DFT results

Zn$_{2}$ScNbN$_{4}$ in Pm by r2SCAN => ρ 5.80 g cm⁻³, decomposition energy ΔE$_{d}$ (compound minus competing phases) 55 meV atom⁻¹, cohesive energy 5.03 eV/atom
Tb2Ni2PbSb in P-4m2, (001) surface by RPBE => DFT-RPBE energy of side-by-side CH$_{4}$ dissociation products 0.85 eV